At the rSCAN level, a Vac_Hf^{0} center in ε-HfH2 (48-atom supercell) shows an electronic density of states near the Fermi level (within about 0.4 eV) of 0.194 states/eV per atom.
At the PET-OMAD-S+D3(BJ) (machine-learned potential) level, an atomically thin sheet of monoclinic BiPTa2O4S4 (Cm, #8) (2 ML) shows a cleavage energy of 0.59 J m⁻².
At the PBE+D3 level, a sheet of CaCdBr4 (P2/m) (3 layers) shows a calculated minimum direct band gap of 3.267 eV.
At the PBEsol level, a neutral N interstitial in AlB2-type NbB2 (P6/mmm) (24-atom cell) shows an electronic density of states near the Fermi level (within about 0.4 eV) of 0.314 states/eV per atom.
According to PBE, cubic TiTaRu2 (Fm-3m, #225) has a ⟨vF⟩ of 3.583 10⁵ m/s.
According to PBE+D3(BJ), trigonal Cu2TeSe (P3m1, #156) has a mean atomic volume of 22.0 Å^3/atom.
According to LDA, the (11-20) facet of hexagonal TiClF (P63/mmc, #194) (6.1-Å-thick slab) has a surface energy per unit area of -0.16 J m⁻².
According to HSE06@PBE, the (001) facet of monoclinic GeSi3 (C2/m, #12) (H-terminated 13.4 Å slab) has a VBM depth below vacuum of 5.09 eV.